orthorhombic Au$_7$AgCuSn$_3$ in Imm2, -2.4% strain applied along the [010] axis
functional: DFT (PBEsol)
V/N: 17.9 Å³/atom

tetragonal Sc$_3$O$_4$Br in P4/mmm
functional: mTASK
m$_e$*: 1.07 m_0

hexagonal CaPdO$_3$ in P6$_3$/mmc, external pressure of 8 GPa
functional: r²SCAN-L
m$_e$*: 0.87 m_0

cubic MgLa$_3$Ru in Pm-3m
functional: DFT (PBEsol)
V/N: 32.5 Å³/atom

tetragonal Ta$_5$AgIn$_4$ in P4/mmm, with the lattice vectors of Hf$_5$AgIn$_4$
functional: DFT (LDA)
calculated bandgap energy: 0.00 eV

PdFe6 in C2/m
functional: DFT (r2SCAN)
V/N: 12.3 Å³/atom

trigonal Ta$_3$V$_2$CN$_4$ in P3m1
functional: DFT (r2SCAN)
formation energy per atom: -1.09 eV/atom

monoclinic Ag$_2$CdSiSe$_2$Te$_2$ in Pc
functional: hybrid DFT (HSE06)
density: 5.571 g cm⁻³
nearest-neighbor distance averaged over all atoms: 2.493 Å
cell length a: 7.515 Å
unit-cell edge length b: 8.582 Å
unit cell dimension c: 8.590 Å
conventional-cell β: 124.1 deg

trigonal ordered WReS$_{2.5}$Te$_{1.5}$ in P3m1
functional: revTPSS
electronic DOS in a window of about ±0.4 eV centered on the Fermi energy: 0.352 states/eV per atom

trigonal CsLaZnF$_6$ in P312
functional: PBEsol+U
remark: doubtful
m$_h$* (harmonic average over directions): 3.286 m_0

tetragonal Mo2B in I4/mcm, +3% biaxial strain in the (100) plane, other dimensions held
functional: mBEEF
electronic DOS in a window of about ±0.2 eV centered on the Fermi energy: 0.657 states/eV per atom

monoclinic Ca$_2$UAs$_2$O$_{10}$ in C2/m
functional: r²SCAN+D3(BJ)
V/N: 13.6 Å³/atom

hexagonal Ti$_4$AlGeC$_2$ in P-6m2
functional: hybrid DFT (HSE06)
remark: without LO-TO splitting
top zone-centre optical mode: 660 1/cm

Pd3Co7 in C2/m
functional: EAM (force field)
V/N: 12.5 Å³/atom

orthorhombic K$_2$MnSe$_2$ in Ibam
functional: PET-OMat-S (machine-learned potential)
remark: not the ground state
formation energy per atom: -0.96 eV/atom

cubic Au$_7$Ge in Fm-3m
functional: rSCAN
remark: doubtful
electronic DOS in a window of about ±0.2 eV centered on the Fermi energy: 0.299 states/eV per atom

TaTi3Al8 in Cm
functional: vdW-DF2
electronic DOS in a window of about ±0.4 eV centered on the Fermi energy: 0.439 states/eV per atom

tetragonal ordered In$_2$BiSe$_{0.5}$S$_{0.5}$ in I-4m2
functional: DFT (r2SCAN)
electronic DOS in a window of about ±0.2 eV centered on the Fermi energy: 0.282 states/eV per atom

Cs2NaMnH6 in P-3m1, +1.5% biaxial strain in the (0001) plane
functional: DFT (PBEsol)
V/N: 19.1 Å³/atom

orthorhombic CaTiH$_5$ in Imma
functional: PBEsol+DMFT
maximum dynamically screened moment of a d shell in the paramagnetic state: 0.502 μ_B
maximum short-time (τ = 0) d-shell moment: 1.510 μ_B
ratio of the quasiparticle effective mass to the band mass: 1.778

trigonal InSb$_5$Te$_9$ in P3m1
functional: HSEsol
calculated bandgap energy: 0.23 eV

Fe6Pt3PdNi2 in P4/mmm
functional: SevenNet-0 (machine-learned potential)
arithmetic mean of the Voigt and Reuss shear moduli: 49.71 GPa
polycrystalline Young's modulus (Hill): 136.7 GPa
elastic stiffness constant C$_{11}$: 256.0 GPa
elastic stiffness constant C$_{12}$: 114.1 GPa
elastic stiffness constant C$_{13}$: 171.6 GPa
elastic stiffness constant C$_{33}$: 225.5 GPa

trigonal PtCo$_4$Pd in P3m1
functional: PBEsol+DMFT
maximum dynamically screened moment of a d shell in the paramagnetic state: 1.165 μ_B
maximum short-time (τ = 0) d-shell moment: 1.750 μ_B
ratio of the quasiparticle effective mass to the band mass: 2.528

trigonal CsInBiH in P3m1, biaxial ε$_∥$ = +2%, (0001) plane
functional: sX-LDA
strong-absorption onset (α = 10 μm⁻¹): 1.487 eV
589 nm reflectivity: 33.28 %
589 nm refractive index: 3.409
589 nm extinction coefficient: 1.000
193 nm refractive index: 0.735
193 nm extinction coefficient: 1.601